Calculated properties

ScZrB4 in P6/mmm by DFT-r2SCAN => average Bader charge of Sc 1.58 e, average Bader charge of Zr 1.67 e, average Bader charge of B -0.81 e
Co5Pt in #189 by DFT-r2SCAN => average Bader charge of Co 0.18 e, average Bader charge of Pt -0.90 e
NaSrHoBr6 in #163 by r2SCAN+rVV10 => average Bader charge of Na 0.89 e, average Bader charge of Sr 1.59 e, average Bader charge of Ho 2.03 e, average Bader charge of Br -0.75 e
NdSeF in P4/nmm by DFT-r2SCAN => average Bader charge of Nd 2.07 e, average Bader charge of Se -1.22 e, average Bader charge of F -0.85 e
Ag3RuBr7 in #8 by r2SCAN+rVV10 => average Bader charge of Ag 0.53 e, average Bader charge of Ru 1.04 e, average Bader charge of Br -0.38 e
Th2Zn2In in Cmmm by DFT-r2SCAN => average Bader charge of Th 1.25 e, average Bader charge of Zn -0.80 e, average Bader charge of In -0.90 e
CaZrBi2 in #166 by r2SCAN+rVV10 => average Bader charge of Ca 1.38 e, average Bader charge of Zr 1.54 e, average Bader charge of Bi -1.46 e
BeAlB in #216 by DFT-r2SCAN => average Bader charge of Be 1.58 e, average Bader charge of Al 2.26 e, average Bader charge of B -3.84 e
(NH4)2Cd3(SO4)3(OH)2·2H2O in #36 by r2SCAN+rVV10 => average Bader charge of N -1.15 e, average Bader charge of H 0.56 e, average Bader charge of Cd 1.42 e, average Bader charge of S 4.06 e, average Bader charge of O -1.37 e
C7H18N2 in #36 by r2SCAN+rVV10 => average Bader charge of C 0.13 e, average Bader charge of H 0.08 e, average Bader charge of N -1.16 e
NaTi2SbO6 in P4mm by DFT-r2SCAN => average Bader charge of Na 0.90 e, average Bader charge of Ti 2.28 e, average Bader charge of Sb 2.01 e, average Bader charge of O -1.24 e
C6H3Cl2OTl in C2 by r2SCAN+rVV10 => average Bader charge of Tl 0.77 e, average Bader charge of H 0.07 e, average Bader charge of C 0.13 e, average Bader charge of O -1.25 e, average Bader charge of Cl -0.25 e
CaIr2In9 in #191 by DFT-r2SCAN => average Bader charge of Ca 1.43 e, average Bader charge of Ir -1.32 e, average Bader charge of In 0.14 e
RbSnSe2S in #2 by r2SCAN+rVV10 => average Bader charge of Rb 0.83 e, average Bader charge of Sn 1.45 e, average Bader charge of Se -0.65 e, average Bader charge of S -0.99 e
Y2ScIrGa3Ge2 in #38 by DFT-r2SCAN => average Bader charge of Y 1.62 e, average Bader charge of Sc 1.54 e, average Bader charge of Ir -1.78 e, average Bader charge of Ga 0.05 e, average Bader charge of Ge -1.57 e
CoRh2Pd in #160 by DFT-r2SCAN => average Bader charge of Co 0.38 e, average Bader charge of Rh -0.16 e, average Bader charge of Pd -0.07 e
barium yttrium niobate in #87 by DFT-r2SCAN => average Bader charge of Ba 1.58 e, average Bader charge of Y 2.21 e, average Bader charge of Nb 2.87 e, average Bader charge of O -1.37 e
LaNiScS3 in P21/m by DFT-r2SCAN => average Bader charge of La 1.79 e, average Bader charge of Ni 0.22 e, average Bader charge of Sc 1.78 e, average Bader charge of S -1.27 e
zinc hexathiohypodiphosphate in #12 by r2SCAN+rVV10 => average Bader charge of Zn 1.01 e, average Bader charge of P 1.28 e, average Bader charge of S -0.76 e
Cu2PSe4 in #121 by DFT-r2SCAN => average Bader charge of Cu 0.47 e, average Bader charge of P 0.47 e, average Bader charge of Se -0.35 e
Ba4AgAuO in #63 by DFT-r2SCAN => average Bader charge of Ba 1.18 e, average Bader charge of Ag -1.50 e, average Bader charge of Au -1.73 e, average Bader charge of O -1.48 e
C5H8Cl8N6O4P6 in #2 by r2SCAN+rVV10 => average Bader charge of C 0.34 e, average Bader charge of H 0.08 e, average Bader charge of P 3.48 e, average Bader charge of O -1.37 e, average Bader charge of N -2.14 e, average Bader charge of Cl -0.62 e
Pd4Cu2Au3 in #12 by DFT-r2SCAN => average Bader charge of Pd -0.05 e, average Bader charge of Cu 0.35 e, average Bader charge of Au -0.17 e
In5Np2Cl12 in C2/m by r2SCAN+U => average Bader charge of In 0.89 e, average Bader charge of Np 2.12 e, average Bader charge of Cl -0.72 e
PbCo2SbO6 in #146 by r2SCAN+U => average Bader charge of Pb 1.51 e, average Bader charge of Co 1.43 e, average Bader charge of Sb 2.97 e, average Bader charge of O -1.22 e
Na3PdRh3O8 in #166 by DFT-r2SCAN => average Bader charge of Na 0.88 e, average Bader charge of Pd 1.35 e, average Bader charge of Rh 1.34 e, average Bader charge of O -1.00 e
LiAgUTe3 in #63 by r2SCAN+rVV10 => average Bader charge of Li 0.91 e, average Bader charge of Ag -0.13 e, average Bader charge of U 1.75 e, average Bader charge of Te -0.84 e
Mg3MnO2(BO3)2 in #12 by r2SCAN+U => average Bader charge of Mg 1.77 e, average Bader charge of Mn 2.00 e, average Bader charge of B 2.42 e, average Bader charge of O -1.52 e
Sr2CuTaO6 in #225 by DFT-r2SCAN => average Bader charge of Sr 1.64 e, average Bader charge of Cu 1.52 e, average Bader charge of Ta 2.93 e, average Bader charge of O -1.29 e
C14H8N2O8 in #41 by r2SCAN+rVV10 => average Bader charge of C 0.66 e, average Bader charge of H 0.39 e, average Bader charge of O -1.23 e, average Bader charge of N -1.27 e
Y3InO in #194 by DFT-r2SCAN => average Bader charge of Y 1.34 e, average Bader charge of In -2.40 e, average Bader charge of O -1.55 e
NaTlInCl6 in #163 by r2SCAN+rVV10 => average Bader charge of Na 0.89 e, average Bader charge of Tl 1.06 e, average Bader charge of In 1.75 e, average Bader charge of Cl -0.62 e